+1%-strained surface of H3CO–Si–Si–Br dimers; VASP (PBE, half hole); Si 2p shift of the left atom: 0.77 eV
monoclinic Sc2Zr3Te10 in C2/m; GGA-PBE; magnetic moment: 0.00 μB/atom
Si: the Si(001) surface with 1 As, 1 P and 4 H added, structure afcd83; our DFT code (PBEsol); energy from the start: -0.66 eV
2H-LiNbS2 in P63/mmc, (0001) surface, against: TiO2; HSE06, with the vacuum from r²SCAN+rVV10; ionisation energy by HSE06: 2.10 eV; electron affinity by HSE06: 0.85 eV